Simulation summary

## sodium tantalum oxide NaTaO₃ [R3c]
PBEsol results
cell parameter a: 5.500 Å
cell length c: 13.61 Å
crystal density: 7.039 g/cc
nearest-neighbor distance averaged over all atoms: 2.052 Å
measured: NaTaO3 (Pnma): density = 7.127 g/cm³ (single crystal)

## ordered LiMnP₀.₅As₀.₅ [P4mm]
PBE results
remark: doubtful: the gap is so narrow that the bands may be crossed or inverted
calculated lowest direct band-gap energy E_dir: 0.195 eV

## W2Hf2S3Te5 [Pm]
rev-vdW-DF2 results
density of states within about 0.4 eV of the Fermi energy: 0.569 states/eV per atom

## Bi [P4/nmm]
rSCAN results
remark: doubtful
density of states within about 0.2 eV of the Fermi energy: 0.631 states/eV per atom
energy relative to the Pm3̄m phase: -14.76 meV per atom

## hafnium molybdenum carbide HfMoC₂ [P4/mmm]
PBEsol results
remark: without LO-TO splitting
maximum zone-center phonon frequency (no LO-TO splitting): 693 1/cm

## HfZr [R-3m]
r2SCAN results
density of states within about 0.2 eV of the Fermi energy: 1.410 states/eV per atom
⟨v_F⟩: 4.546 10⁵ m/s

## NiAs-type TiSb [P6₃/mmc]
PBEsol results
remark: without LO-TO splitting
maximum zone-center phonon frequency (no LO-TO splitting): 248 1/cm

## ordered Na₀.₂₅Li₁.₇₅O [P4̄3m], under +3% shear between [110] and [001]
PBE results
nearest-neighbor distance averaged over all atoms: 2.019 Å
minimum distance from Na to its nearest neighbors: 2.162 Å
longest center-to-vertex distance in the Na coordination polyhedron: 2.394 Å